Simulation summary

According to r²SCAN+rVV10, the band of the antisymmetric C-H stretch of CH3 bonded to Si (6 modes per cell) at the reacting site before the step O-SiMe3* + Si2Cl6 → O-Si(SiCl3)Cl2* + SiMe3Cl (earlier: SiMe3(NMe2) binds at O-H and loses NMe2 as HNMe2; SiCl3 = trichlorosilyl) on α-cristobalite SiO2(101) with 4.9 single silanols per nm² (1.6 nm² cell) (remark: such values missed their lab check in r2SCAN+rVV10) has a harmonic wavenumber of the band's lowest mode of 3089 cm-1, a harmonic wavenumber of the band's highest mode of 3098 cm-1, a harmonic wavenumber (as seen by a field normal to the surface) of 3097 cm-1 and a harmonic wavenumber (as seen by a field parallel to the surface) of 3091 cm-1.
According to r²SCAN+rVV10, the band of the symmetric C-H stretch of CH3 bonded to N (5 modes per cell) at the reacting site after the step HfCp(NMe2)3 → Hf(C5H5)(NMe2)2* + NMe2* on clean Si(100)-p(2×2) with buckled dimers (1.2 nm² surface cell) (remark: the product may have lower forms) has a harmonic wavenumber of the band's lowest mode of 2933 cm-1, a harmonic wavenumber of the band's highest mode of 2983 cm-1, a harmonic wavenumber (as seen by a field normal to the surface) of 2946 cm-1 and a harmonic wavenumber (as seen by a field parallel to the surface) of 2955 cm-1.
At the r²SCAN+rVV10 level, the band of the umbrella of CH3 bonded to N (mixed with the antisymmetric deformation of CH3 bonded to N; 9 modes per cell) at the reacting site after the step Hf(NMe2)4 → Hf(NMe2)3* + NMe2* on bare (111)-oriented Al (1.1 nm² surface cell) (remark: such values missed their lab check in r2SCAN+rVV10; the product may have lower forms) shows a harmonic wavenumber of the band's lowest mode of 1410 cm-1 and a harmonic wavenumber of the band's highest mode of 1445 cm-1.
According to r²SCAN+rVV10, the band of the Zn-O stretch of OH2 bonded to Zn (mixed with the antisymmetric Zn-O stretch of OH bonded to three Zn; 4 modes per cell) on hydroxylated wurtzite ZnO(10-10), with 3.0 terminal OH, 3.0 bridging OH and 3.0 H2O per nm² (1.3 nm² cell) (remark: such values missed their lab check in r2SCAN+rVV10) has a harmonic wavenumber of the band's lowest mode of 388 cm-1 and a harmonic wavenumber of the band's highest mode of 393 cm-1.
At the r²SCAN+rVV10 level, the band of the rock of CH3 bonded to N (the 3rd highest in wavenumber of 3 such; 2 modes per cell) at the reacting site after the step N-Hf(NH2)(NMe2)2* + NH3 → N-Hf(NH2)2(NMe2)* + HNMe2 (earlier: Hf(NMe2)4 binds at N-H and loses NMe2 as HNMe2, then NH3 replaces the grafted group's NMe2 with NH2, releasing HNMe2) on β-phase Si3N4 (0001) surface with areal densities of 6.0 NH2/nm² and 6.0 NH/nm² (1.5 nm² surface cell) (remark: such values missed their lab check in r2SCAN+rVV10; the product may have lower forms) shows a harmonic wavenumber of the band's lowest mode of 1077 cm-1 and a harmonic wavenumber of the band's highest mode of 1102 cm-1.
According to r²SCAN+rVV10, the band of the bend of OH bonded to Hf and Si (2 modes per cell) at the reacting site after the step O-H* + HfCl4 → O-HfCl3* + HCl on 4H-SiC(0001), with one OH on each top Si atom (1.0 nm² cell) (remark: an idealized termination; the product may have lower forms) has a harmonic wavenumber of the band's lowest mode of 1094 cm-1, a harmonic wavenumber of the band's highest mode of 1128 cm-1, a harmonic wavenumber (as seen by a field normal to the surface) of 1121 cm-1 and a harmonic wavenumber (as seen by a field parallel to the surface) of 1113 cm-1.